First-principles data

We ran DFT (PBEsol) on Rh2Pt3Cu2 in R3m, rhombohedral (remark: doubtful) and found that its density of states within about 0.2 eV of the Fermi energy is 1.268 states/eV per atom.

We ran r2SCAN meta-GGA on SnZn4O5 in Immm, orthorhombic and found that its density of states within about 0.2 eV of the Fermi energy is 0.026 states/eV per atom.

When Nb3Al2Mo4 in P-3m1 is calculated with LDA (VWN), the density of states within about 0.2 eV of the Fermi energy is 0.666 states/eV per atom.

We ran BLYP on W2CrTe4Se2 in P3m1, trigonal and found that its density of states within about 0.2 eV of the Fermi energy is 0.344 states/eV per atom, its spin polarization ratio near the Fermi energy is 61.82 % and its largest local spin magnetic moment μ_spin is 2.593 Bohr magnetons.

When NbSn2 in I4/mmm, tetragonal is calculated with TM, the density of states within about 0.2 eV of the Fermi energy is 0.388 states/eV per atom and the average v_F is 5.866 10⁵ m/s.

We ran PBEsol+SOC on USiS in P4/nmm, tetragonal ((001) biaxial strain, ε = +0.8%) and found that its density of states within about 0.2 eV of the Fermi energy is 1.676 states/eV per atom, its largest local spin magnetic moment μ_spin is 1.205 Bohr magnetons and its maximum on-site orbital magnetic moment (absolute value) is 1.552 Bohr magnetons.

We ran TM on Hf6SnBi2 in P-62m, hexagonal and found that its density of states within about 0.2 eV of the Fermi energy is 0.411 states/eV per atom.

We ran OFR2 on AgCu8 in I4/mmm, tetragonal and found that its density of states within about 0.2 eV of the Fermi energy is 0.287 states/eV per atom.

When CrPt2 in Cm, monoclinic (using the CrIr2 cell parameters) is calculated with r2SCAN meta-GGA (remark: doubtful), the density of states within about 0.2 eV of the Fermi energy is 0.921 states/eV per atom, the spin polarization ratio near the Fermi energy is 1.70 % and the largest local spin magnetic moment μ_spin is 2.979 Bohr magnetons.

We ran r²SCAN-L on ordered Zr0.5Ti0.5Se1.5Te0.5 in Cm, monoclinic and found that its density of states within about 0.2 eV of the Fermi energy is 0.198 states/eV per atom.

We ran HSE06 hybrid DFT on TiNb6Ga in Amm2 and found that its density of states within about 0.2 eV of the Fermi energy is 0.808 states/eV per atom.

When MgCo2 in Fd-3m (spins parallel) is calculated with r2SCAN meta-GGA, the density of states within about 0.2 eV of the Fermi energy is 0.739 states/eV per atom, the spin polarization ratio near the Fermi energy is -57.27 % and the largest local spin magnetic moment μ_spin is 1.836 Bohr magnetons.

When SrZn2YTe4 in P2/m, monoclinic is calculated with r²SCAN+SOC, the density of states within about 0.2 eV of the Fermi energy is 0.455 states/eV per atom.

When Rh3Co5 in I-4m2, tetragonal (using the Rh3Ir5 cell parameters) is calculated with rMS-RPBEl, the density of states within about 0.2 eV of the Fermi energy is 0.954 states/eV per atom, the spin polarization ratio near the Fermi energy is -42.60 % and the largest local spin magnetic moment μ_spin is 2.183 Bohr magnetons.

When GdH3 in P6_3/mmc, hexagonal ((0001) biaxial strain, ε = +2%) is calculated with PBEsol+SOC, the density of states within about 0.2 eV of the Fermi energy is 0.038 states/eV per atom, the largest local spin magnetic moment μ_spin is 6.759 Bohr magnetons and the maximum on-site orbital magnetic moment (absolute value) is 0.016 Bohr magnetons.

We ran vdW-DF3-opt1 on TaW6Nb in P4/mmm and found that its density of states within about 0.2 eV of the Fermi energy is 0.393 states/eV per atom.

We ran r2SCAN meta-GGA on Cd8Pb in I4/mmm, tetragonal (remark: doubtful) and found that its density of states within about 0.2 eV of the Fermi energy is 0.288 states/eV per atom.

When Ti3Mo4 in I4/mmm, tetragonal is calculated with HSE06 hybrid DFT, the density of states within about 0.2 eV of the Fermi energy is 0.735 states/eV per atom.

When Ti3Nb3Pt2 in Pmm2, orthorhombic is calculated with r2SCAN meta-GGA, the density of states within about 0.2 eV of the Fermi energy is 0.619 states/eV per atom, the isotropic shear modulus μ (Hill approximation) is 97.23 GPa, the Hill Young's modulus E_H is 250.4 GPa, the Poisson's ratio (Voigt–Reuss–Hill average) is 0.288, the polycrystalline longitudinal elastic wave velocity v_l is 5.662 km/s and the transverse elastic wave velocity in the polycrystal is 3.091 km/s.

We ran BLYP on Nb5W4 in I4/mmm, tetragonal ((001) biaxial strain, ε = -1.5%) and found that its density of states within about 0.2 eV of the Fermi energy is 0.706 states/eV per atom.

When PuF3 in P63/m is calculated with DFT (PBEsol) (remark: doubtful), the density of states within about 0.2 eV of the Fermi energy is 2.098 states/eV per atom and the spin polarization ratio near the Fermi energy is 100 %.

We ran DFT (PBEsol) on Zr2BC in Cmcm, orthorhombic (using the Zr2BN cell parameters) and found that its density of states within about 0.2 eV of the Fermi energy is 0.365 states/eV per atom, its isotropic shear modulus μ (Hill approximation) is 153.4 GPa, its Hill Young's modulus E_H is 380.6 GPa, its Poisson's ratio (Voigt–Reuss–Hill average) is 0.241, its polycrystalline longitudinal elastic wave velocity v_l is 8.146 km/s and its transverse elastic wave velocity in the polycrystal is 4.761 km/s.

We ran HSE06 hybrid DFT on Ru2CuAl in P4/mmm, tetragonal and found that its density of states within about 0.2 eV of the Fermi energy is 0.434 states/eV per atom and its average v_F is 6.643 10⁵ m/s.

When Nb7Ge in I4/mmm (-1.5% uniaxial strain along [110]) is calculated with r2SCAN meta-GGA, the density of states within about 0.2 eV of the Fermi energy is 1.109 states/eV per atom, the E(ε) − E(0) is 1.328 meV atom⁻¹ and the uniaxial tensile stress (negative in compression) is -1.560 GPa.